Formula; System; Method; Remark; Result
OH-terminated amorphous SiO2 (4.1 OH nm⁻²); "reaction O-H* + O-BF2* → (O)2BF* + HF (later ligand exchange; following O-H* + BF3 → O-BF2* + HF; the grafted B is bonded to one O and one OH of the surface), periodic cell with a 1.45 nm² cross section"; r2SCAN+rVV10; one patch of a glass that a learned potential made; "top of the slab's occupied states referenced to vacuum before the step -8.88 eV; position of the initial slab's lowest empty electronic state relative to E_vac -2.56 eV; change in outward electric dipole moment per cell on forming the activated complex from the unreacted surface 0.28 e Å"
hydroxylated monoclinic HfO2(-111), with 2.3 terminal OH and 2.3 bridging OH per nm²; reaction O-H* + PCl3 → O-PCl2* + HCl (first ligand exchange), 1.31 nm² cell; r2SCAN+rVV10; -; "top of the slab's occupied states referenced to vacuum before the step -7.02 eV; position of the initial slab's lowest empty electronic state relative to E_vac -2.18 eV; energy of the slab's highest occupied state with respect to vacuum after reaction and desorption of any gaseous byproduct -6.95 eV; lowest unoccupied orbital energy of the slab on the vacuum scale after the step, once any gaseous product has left -2.48 eV"
Si(111), with one CH3 on each top Si atom; etch step (*Si)3Si(CH3) + HBr(g) → (*Si)2SiBr(CH3) + *SiH (HBr breaking the Si-Si back bond), 1.15 nm² cell; r2SCAN+rVV10; its k-points omit Γ, so the gap may be too wide; "highest occupied orbital energy of the initial slab on the absolute vacuum scale -4.10 eV; lowest unoccupied orbital energy of the initial slab on the absolute vacuum scale -2.71 eV; E_HOMO − E_vac of the slab (after the step, any gaseous product desorbed) -4.35 eV; lowest unoccupied orbital energy ε_LUMO of the slab relative to E_vac (post-step, any volatile product removed) -2.91 eV"
Ge(110), with one H on each top Ge atom; etch step (*Ge)(*GeH)2Ge• + Cl2(g) → (*Ge)(*GeH)2GeCl + Cl(g) (the dangling bond taking Cl from Cl2), 1.36 nm² cell; r2SCAN+rVV10; its k-points omit Γ, so the gap may be too wide; "highest occupied orbital energy of the initial slab on the absolute vacuum scale -4.88 eV; lowest unoccupied orbital energy of the initial slab on the absolute vacuum scale -4.07 eV"
bare α-Al2O3(0001); reaction GaEt3 → GaEt2* + Et* (dissociative adsorption), periodic cell with a 1.37 nm² cross section; r2SCAN+rVV10; -; "top of the slab's occupied states referenced to vacuum before the step -6.70 eV; position of the initial slab's lowest empty electronic state relative to E_vac -1.34 eV; Δμ (outward, per cell), adsorbed products minus pre-step surface 0.27 e Å"
ZrO2(001) (monoclinic phase), hydroxylated with 7.5 bridging OH/nm²; etch step HF(g) → F (on 1 Zr) + H (on 1 O) (HF splitting its H-F bond, starting over Zr and O), periodic slab with a lateral area of 1.07 nm²; r2SCAN+rVV10; -; "highest occupied orbital energy of the initial slab on the absolute vacuum scale -7.10 eV; lowest unoccupied orbital energy of the initial slab on the absolute vacuum scale -2.71 eV; out-of-plane dipole change per cell with the reaction products still adsorbed (relative to the surface before reaction, positive outwards) -0.03 e Å"